DFT results

* Ta3C2 in R-3m: r2SCAN formation enthalpy -0.71 eV per atom
* SrTl2Bi in P4/mmm: r2SCAN formation enthalpy -0.49 eV per atom
* Al1 Cs1 S4 Si1 in C2, #5: r2SCAN+rVV10 formation enthalpy -1.21 eV per atom
* SrMn2Bi2 in P-3m1: r2SCAN formation enthalpy -0.47 eV per atom